Calculated properties

Formula & Case & Functional & Result \\
\hline
Ga(C2H4N4)(OH)(H2O)4²⁺ (aq) & octahedral, singlet, ligand bound by 1 ring N, protonated at ring N; ligand, in any protonation state: 3-amino-1,2,4-triazole & B3LYP-D4/C-PCM with no outer waters & Ga–N_ring bond distance 2.006 angstrom; Ga–OH bond length 1.861 angstrom; shortest bond distance between gallium and an aqua ligand 2.051 angstrom; longest Ga–OH2 bond length 2.082 angstrom \\
aqueous species Ga(C3H4N2)(H2O)5³⁺ & octahedral, singlet, ligand bound by 1 ring N, protonated at ring N; ligand, in any protonation state: imidazole & B3LYP-D4/C-PCM with no outer waters & Ga–N_ring bond distance 1.976 angstrom; shortest bond distance between gallium and an aqua ligand 2.014 angstrom; longest Ga–OH2 bond length 2.033 angstrom \\
aqueous [Ga(C7H3NO4)(H2O)3]⁺ ion & octahedral, singlet, ligand bound by 2 carboxyl O and 1 ring N; ligand, in any protonation state: dipicolinate & B3LYP-D4/C-PCM with no outer waters & Ga–N_ring bond distance 1.979 angstrom; d(Ga–O_carboxyl) 1.995 angstrom; shortest bond distance between gallium and an aqua ligand 1.986 angstrom; longest Ga–OH2 bond length 2.042 angstrom \\